Computed values

Crystal; System; Method; Remark; Harmonic wavenumber [cm-1]
α-cristobalite SiO2(101) with 4.9 single silanols per nm²; "band of the Si-O stretch of OH bonded to Si (mixed with the motion of the slab's own bonds; the lower in wavenumber of 2 such; one mode per cell) at the reacting site before the step O-HfCl3* + MeNH2 → O-HfCl2(NHMe)* + HCl (earlier: HfCl4 binds at O-H and loses Cl as HCl), 1.6 nm² cell"; PBEsol; such values missed their lab check in r2SCAN+rVV10; 911